compound  system  functional  remark  result
adsorbate-free Ir(111)  N atom (bonded to 2 C and Zr; one of 2 alike) of intact adsorbed Zr(NEtMe)4, at a coverage of 0.63/nm²  RPBE ΔSCF on r²SCAN+rVV10 geometries  not checked against measurements  core-level N 1s binding-energy shift (relative to N bonded to 2 C and Zr in gaseous Zr(NEtMe)4, after adding the adsorbate-free surface's work function) 0.14 eV
uncharged aqueous species [Sb(C10H13N2O8)]  roughly square pyramidal, singlet, ligand bound by 2 amine N and 3 carboxyl O, protonated at carboxyl O; ligand, in any protonation state: ethylenediaminetetraacetate  B3LYP-D4/C-PCM with no outer waters  -  shortest bond length from Sb to the ligand's carboxyl O 2.192 Å; longest bond length from Sb to the ligand's carboxyl O 2.242 Å; shortest bond length from Sb to the ligand's amine N 2.370 Å; longest bond length from Sb to the ligand's amine N 2.462 Å
amorphous SiO2 with 4.1 F/nm²  ligand transfer F* + NbCl5 → Cl* + NbFCl4, which hands Cl to a top Si atom (originally bonded to 3 O and 1 F), lateral cell area of 1.45 nm²  RPBE//r²SCAN+rVV10  not checked against measurements; one patch of a glass that a learned potential made; the surface is metastable, as it has a lower form  adsorption energy before reaction (negative if bound) 0.43 eV; reaction energy (from the separated reactants to the separated products) 0.26 eV; reaction energy (from the separated reactants to the adsorbed products, before desorption) 0.63 eV; desorption energy of the gaseous product -0.37 eV
surface-fluorinated monoclinic ZrO2(-111) (F coverage: 18.0 atoms/nm²)  ligand transfer F* + HCOOH → HCOO* + HF, which hands HCOO to a top Zr atom (originally bonded to 5 F and 3 O), lateral cell area of 1.33 nm²  r²SCAN+rVV10  this method missed its lab check on barriers; the product has a lower form; the starting site has a lower form; the surface is metastable, as it has a lower form  overall barrier (largest rise from any state to a later one, desorption included) 1.42 eV